First-principles data

Co_Pd point defect in a free-standing Cairo-pentagonal PdSe2 monolayer by rev-vdW-DF2 (remark: not checked against measurements) => formation energy when neutral (from hcp Co and fcc Pd) 0.83 eV
H-passivated Si(111) surface with one H per top-layer Si, ordered monolayer of the alkene C6H12 (Si-H* + R-CH=CH2 → Si-CH2CH2R*, R = butyl), 2-molecule cell, 5.21 molecules/nm² by rev-vdW-DF2 (remark: not checked against measurements) => energy change per molecule on reaction of the gas with the uncoated surface (negative if energy is released) -1.35 eV, monolayer formation energy per unit area from the uncoated surface and the gas (negative if favourable) -7.0 eV/nm²
I2 basal stacking fault on (0001) in an hcp Ru0.833Mo0.167 random solid solution, unsegregated by RPBE on r²SCAN geometries (remark: the same calculation in r2SCAN missed its lab check) => areal fault energy 484 mJ/m²
Ba-substituted polar orthorhombic HfO2 with Ba on 9.38% of cation sites and 4.69% of the O sites vacant to compensate it, no applied stress, one SQS realization with cell contents Hf29Ba3O61 by GGA-PBEsol (remark: not checked against measurements; a more distorted form of the stress-free polar phase is lower) => unit-cell parameter a 5.275 Å, unit-cell dimension along the b axis 5.053 Å, lattice parameter c 5.133 Å